First-principles data

ωB97M-V//ωB97X-D3(BJ) predicts that the gas-phase dissociative ionization e⁻ + MoCpH(CO)3 → MoCp(CO)3⁺ + H + 2 e⁻ (remark: not checked against measurements) has a thermochemical threshold energy at 0 K of 9.98 eV.
ωB97M-V//ωB97X-D3(BJ) gives the gas-phase dissociative ionization e⁻ + Ag(CNMe) → Ag⁺ + CNMe + 2 e⁻ (CNMe: methyl isocyanide) (remark: not checked against measurements) a thermochemical threshold energy at 0 K of 7.51 eV.
PBE0-D3(BJ)//ωB97X-D3(BJ) predicts that e + ZrCl₃(NC₄H₈) → Cl + ZrCl₂(NC₄H₈)+ + 2e (dissociative ionization, gas phase) (ligand: pyrrolidino) (remark: not checked against measurements) has a thermochemical threshold energy at 0 K of 11.62 eV.
CCSD(T)//ωB97X-D3(BJ) predicts that dissociative ionization of gaseous CFCl₃ into CCl₃ + F⁺ + 2 e⁻ by electron impact has a thermochemical threshold energy at 0 K of 21.83 eV.
ωB97M-V//ωB97X-D3(BJ) predicts that the gas-phase dissociative electron attachment e⁻ + TeH(tBu) → TeH + tBu⁻ (remark: not checked against measurements) has a thermochemical threshold energy at 0 K of 2.09 eV.
B2GP-PLYP-D3(BJ)//ωB97X-D3(BJ) predicts that the GeF₂(OH)⁺ + OH + 2e⁻ channel in electron ionization of gas-phase GeF₂(OH)₂ (remark: not checked against measurements) has a thermochemical threshold energy at 0 K of 13.63 eV.
r2SCAN-D4//ωB97X-D3(BJ) gives the gas-phase dissociative ionization e⁻ + V(NMe2)3 → V(NMe2)2 + NMe2⁺ + 2 e⁻ (remark: not checked against measurements; a ground state's spin is unsure; the ion is taken intact, though it has a lower isomer) a thermochemical threshold energy at 0 K of 11.63 eV.
CCSD(T)//ωB97X-D3(BJ) gives dissociative ionization of gaseous InCl₂I into InClI + Cl⁺ + 2 e⁻ by electron impact (remark: not checked against measurements) a thermochemical threshold energy at 0 K of 16.54 eV.
B2GP-PLYP-D3(BJ)//ωB97X-D3(BJ) predicts that dissociative electron attachment to gas-phase PbS producing Pb⁻ and S (remark: not checked against measurements) has a thermochemical threshold energy at 0 K of 3.44 eV.
ωB97M-V//ωB97X-D3(BJ) predicts that the electron-induced heterolytic cleavage ReO(OH) → Re(OH)⁺ + O⁻ in the gas phase (remark: not checked against measurements) has a thermochemical threshold energy at 0 K of 13.01 eV.
r2SCAN-D4//ωB97X-D3(BJ) predicts that the PF₃⁻ + RuH₂(PF₃)₃ fragmentation channel in DEA to gaseous RuH₂(PF₃)₄ (remark: not checked against measurements) has a thermochemical threshold energy at 0 K of 2.16 eV.
PBE0-D3(BJ)//ωB97X-D3(BJ) predicts that the gas-phase dissociative electron attachment e⁻ + B(SiMe3)Cl2 → B(SiMe3)Cl + Cl⁻ (remark: not checked against measurements) has a thermochemical threshold energy at 0 K of 1.53 eV.
ωB97M-V//ωB97X-D3(BJ) gives the gas-phase ion-pair formation e⁻ + CoH2Cl → CoHCl⁺ (rearranged) + H⁻ + e⁻ (remark: not checked against measurements; unsure, as CCSD(T) disagrees; a ground state's spin is unsure; a species has a lower, rearranged form) a thermochemical threshold energy at 0 K of 8.41 eV.
PBE0-D3(BJ)//ωB97X-D3(BJ) gives the gas-phase ion-pair formation e⁻ + SiF3(dmae) → SiF3⁻ + dmae⁺ (rearranged) + e⁻ (dmae: 2-dimethylaminoethoxo) (remark: not checked against measurements) a thermochemical threshold energy at 0 K of 7.99 eV.
PBE0-D3(BJ)//ωB97X-D3(BJ) gives the gas-phase dissociative electron attachment e⁻ + NiOF → NiO + F⁻ (remark: not checked against measurements; the double hybrid and the other functionals disagree) a thermochemical threshold energy at 0 K of 1.32 eV.
ωB97M-V//ωB97X-D3(BJ) gives the gas-phase dissociative ionization e⁻ + BMe2Cl → BMe2 + Cl⁺ + 2 e⁻ (remark: not checked against measurements) a thermochemical threshold energy at 0 K of 18.41 eV.
ωB97M-V//ωB97X-D3(BJ) predicts that the loss of H⁻ from InH(NH₂) on gas-phase electron attachment to leave neutral In(NH₂) (remark: not checked against measurements) has a thermochemical threshold energy at 0 K of 0.33 eV.
B2GP-PLYP-D3(BJ)//ωB97X-D3(BJ) predicts that the OH⁻ + LaH₂ fragmentation channel in DEA to gaseous LaH₂(OH) (remark: not checked against measurements) has a thermochemical threshold energy at 0 K of 3.68 eV.
PBE0-D3(BJ)//ωB97X-D3(BJ) gives the gas-phase ion-pair formation e⁻ + SrCp → Sr⁺ + Cp⁻ + e⁻ (remark: not checked against measurements) a thermochemical threshold energy at 0 K of 6.94 eV.
r2SCAN-D4//ωB97X-D3(BJ) gives the gas-phase dissociative electron attachment e⁻ + SeF → Se + F⁻ (remark: not checked against measurements) a thermochemical threshold energy at 0 K of 0.20 eV.
PBE0-D3(BJ)//ωB97X-D3(BJ) gives the gas-phase dissociative electron attachment e⁻ + PH(OMe) → P(OMe) + H⁻ (remark: not checked against measurements) a thermochemical threshold energy at 0 K of 2.46 eV.
r2SCAN-D4//ωB97X-D3(BJ) gives the electron-induced heterolytic cleavage TiF₂ → TiF⁺ + F⁻ in the gas phase (remark: not checked against measurements) a thermochemical threshold energy at 0 K of 10.29 eV.
PBE0-D3(BJ)//ωB97X-D3(BJ) predicts that the gas-phase ion-pair formation e⁻ + ZrMe3 → ZrMe2⁺ + CH3⁻ + e⁻ (remark: not checked against measurements) has a thermochemical threshold energy at 0 K of 9.36 eV.
PBE0-D3(BJ)//ωB97X-D3(BJ) predicts that the gas-phase dissociative ionization e⁻ + Ru(dmbd)(CO) → Ru(dmbd) + CO⁺ + 2 e⁻ (dmbd: 2,3-dimethylbutadiene) (remark: not checked against measurements) has a thermochemical threshold energy at 0 K of 16.41 eV.